Computed values

HSE06@PBE run on Al2AsSb (space group R3m), (11-20) surface, 8.5 Å film finished: computed smallest direct gap = 1.925 eV
PBE run on rhombohedral Al5P4As (space group #160), neutral Al vacancy (V_Al) (site 3 of 5), relative to the pure elements, supercell of 30 atoms (remark: doubtful: it includes the strain energy of another functional's geometry) finished: formation energy = 4.88 eV
LDA run on layered Li2MnO3, neutral Mn antisite on the Li site (Mn_Li) (site 2 of 3), 36-site supercell finished: mean outward shift of the defect site's first shell of neighbours = -0.055 Å, largest shift of a host atom = 0.093 Å
PBE run on BiSbSeTe2, P substituting for Te (site 2 of 4) in a sheet, 1 in 8 (remark: doubtful) finished: work function = 5.12 eV
WC run on W2MoS4Se2, 2D sheet finished: electron affinity = 4.01 eV
PBE run on trigonal TaSiC2 (space group #156) finished: lattice constant a = 3.220 Å, lattice constant c = 5.556 Å, density = 7.757 g/cm³, mean distance to the nearest neighbour = 1.970 Å, shortest distance between two atoms = 1.937 Å
HSE06@PBE run on rhombohedral SnGeSSe(11-20) (space group #160), thickness t = 8.0 Å finished: computed band gap = 1.22 eV
PBE run on In6AlBN2P6 (space group Imm2) finished: computed band gap = 0.00 eV